Calculated properties

* clean Ge(100)-p(2×2) with buckled dimers, N atom (bonded to H, N and C) of intact adsorbed benzotriazole, coverage 0.78 per nm²: PBEsol ΔSCF on r²SCAN+rVV10 geometries (remark: its lab check passed, but had no case like this; less sure, as electrons probably drifted into a level that the hole pulls down) BE(N 1s) relative to E_vac of the surface prior to adsorption (single-line experimental calibration) 406.36 eV
* atomic O overlayer on the Si-Ti co-terminated (0001) face of Ti5Si3, 1.44 nm² cell: rev-vdW-DF2 (remark: the surface itself rearranges; lies above a mixture of thinner and denser layers in rev-vdW-DF2; may be far too high, as forms that rebuild the surface were set aside) φ (coverage 18.1 nm⁻²) 5.31 eV, adsorbate Bader charge, averaged over the adlayer, at 18.1 adsorbates/nm² -1.40 e